Computed values

When H(i)–Ti(Hf) in HfO2 (Pca2_1, No. 29) (charge -2, spin 1/2, about C1 symmetry, nucleus: Ti with 7 O at 2.08 to 2.47 Å, part of the defect and with the most spin) is calculated with HSE (remark: transition-metal guests' couplings missed their lab check; much of the isotropic part may be the PAW potential's error; the electron may be partly the host's own; the orbital term is left out, and may be large), the smallest-magnitude principal value of the ⁴⁷Ti hyperfine tensor is 17.3 MHz, the intermediate-magnitude principal value of the ⁴⁷Ti hyperfine tensor is 41.2 MHz, the ⁴⁷Ti hyperfine matrix eigenvalue with the largest absolute value is 79.5 MHz and the core correction A_1c to the isotropic ⁴⁷Ti HFCC is 62.6 MHz.